Simulation summary

Au-Pt-Zn compound AuPt2Zn [#119], biaxially strained by -3% in the (001) plane, cell otherwise fixed / DFT (PBEsol) / frequency of the lowest Γ-point optical mode (negative values denote imaginary frequencies) 107.5 cm^-1
H [#194], 1 GPa / PET-MAD-S 1.6+D3(BJ) (machine-learned potential) / frequency of the lowest Γ-point optical mode (negative values denote imaginary frequencies) -336.9 cm^-1
Ag5Li [Pmmm], on the lattice of Ag5Cu / MACE-MPA-0 (machine-learned potential) / frequency of the lowest Γ-point optical mode (negative values denote imaginary frequencies) 41.81 cm^-1
Th3P4-type Zr3N4, (001) plane strained biaxially by +1% / HSE06 hybrid DFT / frequency of the lowest Γ-point optical mode (negative values denote imaginary frequencies) 125.3 cm^-1
NaLuAs2O7 [#5] / r2SCAN meta-GGA / frequency of the lowest Γ-point optical mode (negative values denote imaginary frequencies) 19.82 cm^-1 / average high-frequency dielectric constant 2.957 / zero-frequency electronic refractive index (directional average) 1.720
rubidium iridium selenide (RbIrSe2) [#166] / HSE06 hybrid DFT / frequency of the lowest Γ-point optical mode (negative values denote imaginary frequencies) 69.27 cm^-1
Sr-Cu-Ga-Sn compound SrCuGa2Sn [#44] / DFT (PBEsol) / frequency of the lowest Γ-point optical mode (negative values denote imaginary frequencies) 57.48 cm^-1 / electron-phonon coupling parameter 0.483 / mean free path le of conduction electrons at 300 K 8.239 nm
Ti3Sn [Pm-3m], -0.8% biaxial strain in the (001) plane / DFT (PBEsol) / frequency of the lowest Γ-point optical mode (negative values denote imaginary frequencies) 157.6 cm^-1
V-Pd compound VPd [#123] / r2SCAN meta-GGA / frequency of the lowest Γ-point optical mode (negative values denote imaginary frequencies) 161.6 cm^-1
Hg3MgS2Se2 [#35] / r2SCAN meta-GGA / frequency of the lowest Γ-point optical mode (negative values denote imaginary frequencies) 12.89 cm^-1
Mg-Ir compound MgIr2 [#227] / MACE-MPA-0 (machine-learned potential) / frequency of the lowest Γ-point optical mode (negative values denote imaginary frequencies) 11.04 cm^-1
yttrium gold germanide (YAuGe) [#186] / MACE-MPA-0 (machine-learned potential) / frequency of the lowest Γ-point optical mode (negative values denote imaginary frequencies) 74.53 cm^-1
perovskite GdScO3 / r2SCAN meta-GGA / frequency of the lowest Γ-point optical mode (negative values denote imaginary frequencies) 83.80 cm^-1
InGa2AlO6 [R-3], at 2.5 GPa / DFT (PBEsol) / frequency of the lowest Γ-point optical mode (negative values denote imaginary frequencies) 114.2 cm^-1 / κl,avg (300 K) 7.945 W/m·K / phonon thermal conductivity κph in the plane normal to c at 300 K 8.402 W/m·K / average lattice thermal conductivity of the isotopically pure crystal at 300 K 7.961 W/m·K
Rh-Pt-Cu compound Rh2PtCu3 [#38], [100]–[010] shear strain: +2.25% / r2SCAN meta-GGA / frequency of the lowest Γ-point optical mode (negative values denote imaginary frequencies) 112.0 cm^-1
Ta-Pd compound Ta4Pd [#139] / DFT (PBEsol) / frequency of the lowest Γ-point optical mode (negative values denote imaginary frequencies) 88.73 cm^-1